## a C dangling bond (backed by three Si) near the interface of SiO2 on the polar faces of 4H-SiC (model 2), 1.0 Å into the 4H-SiC from interface 2, the C face, (000-1), of 4H-SiC against SiO2
hybrid DFT (HSE06) results
remark: one site in one model; this method failed its lab check
ε(0/-1) − E_VBM, 4H-SiC: 1.58 eV
E_CBM − ε(0/-1) in 4H-SiC: 1.55 eV
(0/-1) charge transition level above the VBM of amorphous SiO2: 4.31 eV
thermodynamic transition level (0/-1), energy below the conduction band minimum of amorphous SiO2: 3.16 eV

## O vacancy near the Al2O3/4H-SiC(0001) interface, a-Al2O3/4H-SiC(0001) Si-face, interface 1, 3.4 Å into the a-Al2O3, site bonded to 3 Al
DFT (r2SCAN) results
remark: one site in one model; a metastable level in HSE06; includes a wider rearrangement of the stack; not converged with the cell's size; the same calculation in HSE06 missed its lab check
ε(+1/0) − E_VBM, 4H-SiC: 0.83 eV